wurtzite AlN:Zn (18.8% of cation sites) with compensating N vacancies (6.25% of N sites), zero stress, one Al₃₉Zn₉N₄₅ special quasirandom structure (SQS) / DFT-LDA (remark: the same calculation in r2SCAN+rVV10 missed its lab check) / electromechanical coupling kt²: 7.7 %
w-GaN:Gd with Gd at 41.7% of cation sites, zero stress, one Ga₂₈Gd₂₀N₄₈ special quasirandom structure (SQS) / r2SCAN meta-GGA (remark: not checked against measurements) / electromechanical coupling kt²: 8.8 %
wurtzite GaN with Be on 4.17% of the cation sites and Sn on 4.17% of the cation sites, stress-free, one quasi-random Ga44Be2Sn2N48 cell / GGA-PBEsol (remark: not checked against measurements) / electromechanical coupling kt²: 1.5 %
wurtzite AlN with Zn on 2.08% of the cation sites and O on 2.08% of the anion sites, zero stress, one Al₄₇ZnN₄₇O special quasirandom structure (SQS) / DFT-LDA (remark: the same calculation in r2SCAN+rVV10 missed its lab check) / electromechanical coupling kt²: 7.9 %